Calculations on a Hf atom (in Cl3HfOZn; bonded to O and 3 Cl) of the adsorbed product of the step Zn-O-H* + HfCl4 → Zn-O-HfCl3* + HCl (earlier: ZnMe2 binds at O-H and loses Me as CH4, then H2O replaces the grafted group's Me with OH, releasing CH4) on hydroxylated α-cristobalite SiO2(101) (single silanols, 4.9 OH/nm²) (θ = 0.61 nm⁻²) with r2SCAN+rVV10 (remark: the product may have lower forms) yield an interatomic distance between bonded Hf and O atoms of 1.84 Å, a minimum Hf–Cl bond length of 2.33 Å, a longest Hf-Cl bond distance of 2.36 Å and a vertical distance above the highest heavy atom of the adsorbate-free surface of 2.4 Å.
With r2SCAN+rVV10, we obtain for a Hf atom (bonded to O and 11 C, and to O of the surface) of intact adsorbed Hf(MeCp)2Me(OMe) on hydroxylated m-HfO2(-111) slab with 2.3 singly coordinated and 2.3 bridge-bonded OH groups per nm² of surface (θ = 0.76 nm⁻²) an interatomic distance between bonded Hf and O atoms of 2.21 Å, a minimum Hf–C bond length of 2.27 Å, a longest Hf-C bond distance of 2.63 Å, a Hf–O bond length to the surface of 2.62 Å and a vertical distance above the highest heavy atom of the adsorbate-free surface of 2.0 Å.